Calculated properties

When a surface Ir atom (bonded to 9 Ir, and to O and Ru of the adsorbate; 0.1 Å above the adsorbate-free surface's top heavy atom) beside reacted RuO4 (split into O3Ru (on Ir) and O (on Ir)) on pristine Ir(111) (areal coverage of 0.98 per square nanometer) is calculated with r2SCAN ΔSCF on r2SCAN+rVV10 geometries (remark: its lab check passed, but had no case like this; other products may be lower), the Ir 4f7/2 binding energy (referenced to the Fermi level, calibrated to one measured line) is 60.70 eV, the Ir 4f7/2 BE shift from the substrate signal is -0.10 eV, the initial-state part of BE(Ir 4f7/2) − BE(substrate Ir 4f7/2) is -0.15 eV and the final-state contribution to the Ir 4f7/2 core-level shift relative to the substrate peak is 0.05 eV.